Computed values

reaction ZrCpCl2* + Al(CH3)2Cl2* → Zr(CH3)CpCl2* + Al(CH3)Cl2* on Al-terminated D023-ZrAl3(110) by rev-vdW-DF2 => d(Al–C) at the transition state for the bond being cleaved 3.54 angstrom, zirconium-carbon distance in the activated complex (bond being formed) 2.74 angstrom, transition-state imaginary-mode wavenumber with immobile slab atoms, sign dropped 28 cm⁻¹, total net Bader charge of the adsorbed species in the TS geometry -1.24 e, E_ZPE(TS) − E_ZPE(IS) 0.01 eV